| formula | symmetry | system | functional | remark | total magnetic moment per cell [μ_B] | largest atomic spin magnetic moment [μ_B] |
|---|---|---|---|---|---|---|
| NaRbH2O2 | Pm | substitutional N on the O site (N_O) (5-fold site), 1 in every 12, with +1% equibiaxial strain parallel to (001) in the ordered crystal's frame | DFT (PBE) | - | 1 | 0.230 |
| Mg2Zn2SeTe3 | Pm | Sb substituting for Te (site 3 of 3), under +2% of biaxial strain in the (001) plane ({0001} on the underlying hexagonal axes), 1 in 12 | PBEsol+D3 | doubtful | 0.264 | 0.116 |
| GeSc2Te4 | - | substitutional Pb on the Sc site (Pb_Sc) in a sheet, 1-in-8 replacement | DFT (PBEsol) | doubtful: the moment doesn't fit the electron count, so bands are partly filled on this k-mesh | 0.552 | 0.054 |
| ZrS2 | - | neutral S monovacancy (V_S) in a sheet, in-plane strain ε_xx = ε_yy = -0.75%, 36 atoms per cell | DFT-LDA | doubtful | 0.497 | 0.029 |
| MoSSe | P-6m2 | substitutional Fe on the Mo site (Fe_Mo) (next to 6 Se), 1-in-8 replacement | vdW-DF-cx | - | 2 | 1.849 |
| Ti3ZrO8 | C222 | substitutional Ta on the Ti site (Ta_Ti) (site 1 of 2), 1-in-9 replacement | DFT (PBE) | doubtful | 0.335 | 0.071 |
| tetragonal ZrO2 | - | neutral Zr monovacancy (V_Zr), 24-atom supercell | r2SCAN meta-GGA | - | 4 | 0.681 |
| NbMoTe4 | P-6m2 | substitutional Fe on the Mo site (Fe_Mo), 1-in-4 replacement | HSE06 hybrid DFT | - | 1.095 | 3.241 |
| rhombohedral FeBiO3 | R3c | substitutional Ti on the Fe site (Ti_Fe), 1-in-6 replacement | DFT (PBEsol) | doubtful: the moment doesn't fit the electron count, so bands are partly filled on this k-mesh | 4.378 | 3.428 |
| HfCl4 | P-1 | substitutional Se on the Cl site (Se_Cl) (2-fold site), 1-in-24 replacement | DFT-LDA | - | 1 | 0.722 |
| GeSi2C3 | P3m1 | substitutional Al on the Si site (Al_Si) (site 3 of 4), 25% Al-doped | PBE0 | doubtful | 0.195 | 0.105 |
| AlGa3PAs3 | Amm2 | neutral native As interstitial (As_i), 32-atom supercell | PW91 | doubtful | 0.329 | 0.045 |
| Al2CS | R3m | substitutional Cl on the S site (Cl_S), 1-in-7 replacement | rVV10 | doubtful | 0.096 | 0.002 |
| Zn4S3Se | P3m1 | neutral Zn monovacancy (V_Zn) (site 1 of 4), 32-atom supercell | PBEsol+D3(BJ) | doubtful | 0.354 | 0.085 |
| VNbO5 | P1 | neutral O monovacancy (v_O) (next to 1 Nb and 2 V), 28-atom supercell | revPBE | - | 2 | 0.800 |
| GeSb2SeTe3 | - | neutral Ge monovacancy (V_Ge) in a sheet, 28-atom supercell | DFT (PBEsol) | doubtful | 0.185 | 0.017 |
| PtSnS3Se | P3m1 | substitutional As on the Se site (As_Se), 1 in every 4, with -0.8% equibiaxial strain parallel to (0001) in the ordered crystal's frame | PBE+D3(BJ) | doubtful: the moment doesn't fit the electron count, so bands are partly filled on this k-mesh | 0.778 | 0.190 |
| Ga2InAl3N6 | P1 | neutral N monovacancy (V_N) (site 4 of 6), 36-atom supercell | DFT (PBE) | doubtful: the moment doesn't fit the electron count, so bands are partly filled on this k-mesh | 0.564 | 0.041 |
| Ga2Al3Sb5 | Cm | neutral Al vacancy (site 2 of 3), 30-atom cell | PBE+D3(BJ) | doubtful | 0.327 | 0.057 |
| AlSb | P3m1 | substitutional Sn on the Al site (Sn_Al), 1-in-18 replacement | mBJ | doubtful | 0.494 | 0.047 |
| Cr2LaBO6 | R32 | neutral Cr-on-La antisite defect (Cr_La), 40-atom supercell | WC | - | 3 | 2.115 |
| MoWS3Te | P3m1 | substitutional As on the Te site (As_Te) (next to 3 W), 16.7% As-doped | PBE+D3(BJ) | doubtful | 0.254 | 0.044 |
| AlInN2 | P3m1 | neutral native N interstitial (N_i), 36-atom supercell | DFT (PBEsol) | - | 1 | 0.278 |
| VTa3O10 | Amm2 | substitutional Hf on the Ta site (Hf_Ta) (site 3 of 3), 1-in-9 replacement | r2SCAN+rVV10 | - | 1 | 0.235 |
| BiSbTe3 | - | Sn substituting for Bi in a sheet, 1 in 4 | LAK | doubtful: the moment doesn't fit the electron count, so bands are partly filled on this k-mesh | 0.778 | 0.117 |
| stishovite (SiO2) | - | neutral Si monovacancy (V_Si), 24-atom supercell | r2SCAN meta-GGA | doubtful: the moment doesn't fit the electron count, so bands are partly filled on this k-mesh | 3.656 | 0.497 |
| GeSi3O8 | C2 | neutral F interstitial defect (F_i), 24-atom supercell | PBE+D3 | - | 1 | 0.210 |
| AlGaIn2O6 | P-6m2 | substitutional Ti on the In site (Ti_In), 1-in-6 replacement | DFT (PBEsol) | doubtful: the moment doesn't fit the electron count, so bands are partly filled on this k-mesh | 0.631 | 0.534 |
| Al2GaIn3P6 | P3m1 | neutral In monovacancy (V_In) (site 1 of 3), 36-atom supercell | PBEsol+D3(BJ) | doubtful | 0.177 | 0.013 |
| wurtzite InP | P63mc | neutral In-on-P antisite defect (In_P), 36-atom supercell | DFT (PBE) | doubtful | 0.249 | 0.035 |
| Sn3S5Se | P3m1 | substitutional P on the S site (P_S) (site 1 of 5), 1-in-20 replacement | PBE+D3(BJ) | doubtful | 0.202 | 0.023 |
| OsSi | R3 | neutral Si-on-Os antisite (13-fold site), under +1% of biaxial strain in the (111) plane, 32-atom cell | revTPSS | doubtful: the moment doesn't fit the electron count, so bands are partly filled on this k-mesh | 0.941 | 0.081 |